According to MACE-MPA-0 (machine-learned potential), LaAu4In (F-43m) has a formation enthalpy of -0.49 eV per atom.
According to DFT-r2SCAN, VPd2Au (P4/mmm) has a frequency of the lowest Γ-point optical mode (negative values denote imaginary frequencies) of 69.87 cm⁻¹.
At the DFT-PBEsol level, Bi3Sb2Te (P-3m1) shows a volume of 31.6 Å^3/atom.
At the SevenNet-0+D3(BJ) (machine-learned potential) level, SrZnAl2O5 (C2) shows a frequency of the lowest Γ-point optical mode (negative values denote imaginary frequencies) of 43.52 cm⁻¹.
According to DFT-PBEsol, YGaN2 (P3m1) (remark: doubtful) has a hole effective mass (harmonic mean over directions) of 1.643 m_e.
According to rev-vdW-DF2, Ti5Ru (Cmmm) has a density of electronic states g(E) within roughly 0.2 eV on either side of the Fermi level of 1.278 states/eV per atom.
At the DFT-PBEsol level, Zr4Ta4SiGe3 (Amm2) shows a volume of 18.1 Å^3/atom.
According to rigid-ion Morse (force field), BaMg3O4 (Cmmm) (remark: without LO-TO splitting) has an ω_max(Γ) of 681 cm⁻¹.